With WC, we obtain for a neutral As vacancy (site 1 of 2) in B5P2As2Sb in R3m (30-atom host supercell) (remark: doubtful: the moment doesn't fit the electron count, so bands are partly filled on this k-mesh) a total spin magnetic moment of the cell of 0.862 Bohr magnetons and a maximum atom-resolved spin moment of 0.046 Bohr magnetons.

Calculations on a Hf dopant on a Ca site in orthorhombic calcium zirconate (1 of 8 replaced) with r2SCAN (remark: doubtful) yield a substitutional energy of 3.68 eV.

Calculations on a Si dopant on an Al site in Fe2ZnAl in P4/mmm (1 of 8 replaced) with HSE12s yield a mean density of states in a window of roughly ±0.4 eV centred on EF of 0.265 states/eV per atom, a spin polarization around the Fermi energy of -33.09 %, a total spin magnetic moment of the cell of 45.88 Bohr magnetons and a maximum atom-resolved spin moment of 3.168 Bohr magnetons.

Calculations on TiV3O8 in Pm with r2SCAN yield a maximum atom-resolved spin moment of 0.840 Bohr magnetons.

Calculations on a neutral B interstitial in RuIr6Ga in P4/mmm (32-atom cell, from the pure elements) with PBEsol yield a defect formation energy of 0.41 eV.

Calculations on a neutral Ba vacancy in Ba2LuBiO6 in Fm-3m (30-atom cell) with GAM yield a total spin magnetic moment of the cell of 1.998 Bohr magnetons and a maximum atom-resolved spin moment of 0.133 Bohr magnetons.

With PET-OMat-S (machine-learned potential), we obtain for CuGaBr4 in C2 a cell volume per atom of 32.6 Å3/atom.

Calculations on a neutral Cu vacancy in Ca3Pt3Cu in Cmcm (supercell size: 42 atoms, reference: pure elements) with PET-OMAD-S (machine-learned potential) yield a defect formation energy of 0.98 eV.

With PBEsol, we obtain for a (100) slab of RuCoNi in I4mm (10.2 Å slab) an E_vac − EF of 4.67 eV.

With HSE06, we obtain for a neutral Mn vacancy in Mn2RuC6N6 in P-31m (30-atom host supercell) a theoretical HOMO-LUMO gap of 2.346 eV, a total spin magnetic moment of the cell of 3 Bohr magnetons and a maximum atom-resolved spin moment of 4.506 Bohr magnetons.

With sX-LDA, we obtain for β-calcium nitride a theoretical smallest direct gap of 1.334 eV. Experimentally, Ca3N2 (α, anti-bixbyite, Ia-3) has a band gap of 1.55 eV.

Calculations on Ti3Pt2NiGe3 in P3m1 with PET-OMat-S (machine-learned potential) yield a Voigt–Reuss–Hill shear modulus of 63.42 GPa, a VRH-averaged elastic modulus E of 166.2 GPa, an elastic modulus C11 of 237.4 GPa, an elastic modulus C12 of 106.3 GPa, an elastic modulus C13 of 93.80 GPa and an elastic modulus C33 of 253.5 GPa.

Calculations on Ti2MoCu in Fm-3m with r2SCAN yield a lattice constant a of 6.197 angstrom, a density ρ of 7.123 g/cm3, an avg. NN distance rNN of 2.683 angstrom and a min. internuclear distance of 2.683 angstrom.

With r2SCAN, we obtain for the neutral Li interstitial in CuBi3O6 in P2/m (supercell size: 40 atoms, reference: pure elements) a defect formation energy of -1.67 eV.

Calculations on a (10-10) slab of Pd6SiSb2 in P-62m (18.1 Å slab) with PBEsol yield a mean density of states in a window of roughly ±0.2 eV centred on EF of 0.294 states/eV per atom.

Calculations on a (001) slab of Ti2W2C3 in C2/m (5.1 Å slab) with r2SCAN+SOC (remark: doubtful: it includes the strain energy of another functional's geometry) yield a surface formation energy of 2.73 J/m^2.